DFT results

Calculations on InGa2P3 (P3m1) (+1% biaxial strain in the (0001) plane) with GGA-PBEsol yield an electron band mass of 0.08 m_0.
Calculations on CsCl-type ZnAu with r²SCAN yield a calculated bandgap of 0.00 eV. Experimentally, it has a band gap of 0 eV (CsCl type, a metal, no gap).
Calculations on Na2BaV2O7 (Cmcm) with PBE+U yield a unit-cell edge length a of 19.34 Å, a b of 5.538 Å and a unit cell dimension c of 5.555 Å.
With GGA-PBE, we obtain for LiGaAsCl (I212121) (remark: doubtful) a lowest optical-branch frequency at the BZ center (negative for an imaginary mode) of 61.75 cm^-1.
Calculations on Zn2GeSiN4 (P2_1) ((001) in-plane biaxial strain of -3%) with MACE-MPA-0 (machine-learned potential) yield an energy relative to the unstrained structure of 21.66 meV atom⁻¹ and an avg. in-plane stress (+ = tension) of -10.32 GPa.
With PET-OMat-S+D3(BJ) (machine-learned potential), we obtain for Ta3VO10 (Pm) ((001) in-plane biaxial strain of +0.8%) an energy relative to the unstrained structure of 1.486 meV atom⁻¹ and an avg. in-plane stress (+ = tension) of 1.981 GPa.
Calculations on RuSi2 (Fm-3m) (at the lattice parameters of CoSi2) with PET-OMat-S (machine-learned potential) yield a Voigt–Reuss–Hill shear modulus of 21.01 GPa, a VRH-averaged elastic modulus E of 61.83 GPa, a C11 of 378.2 GPa, a C12 of 348.8 GPa and a C44 of 26.67 GPa.
Calculations on CoNi3Ge2Si2 (Pmm2) (-2.4% uniaxial strain along [010]) with GGA-PBEsol yield an electronic density of states near the Fermi level (within about 0.4 eV) of 0.386 states/eV per atom, an energy relative to the unstrained structure of 0.521 meV atom⁻¹ and a uniaxial stress σ (positive in tension) of -0.163 GPa.
With r²SCAN, we obtain for Sc2CuGa8 (P4/mmm) a volume per atom of 16.7 A^3/atom.
Calculations on marcasite-type NiSb2 ((010) plane strained biaxially by +1.6%, remaining dimensions unchanged) with r²SCAN (remark: without LO-TO splitting) yield a highest optical phonon frequency at Γ of 229 cm^-1.
Calculations on α-quartz SiO2 ((0001) in-plane biaxial strain of +0.5%) with GGA-PBE (remark: doubtful: the differences between the cells may be largely numerical noise or rounding) yield an electron band mass of 0.54 m_0. In experiments on SiO2 (amorphous), the electron mass is 0.5 m_e (film, tunnelling effective mass, thermally grown thin oxide, Fowler-Nordheim tunnelling).
Calculations on InAl4N5 (R-3m) (-2.25% biaxial strain in the (0001) plane) with SevenNet-l3i5 (machine-learned potential) yield an energy relative to the unstrained structure of 17.91 meV atom⁻¹ and an avg. in-plane stress (+ = tension) of -14.25 GPa.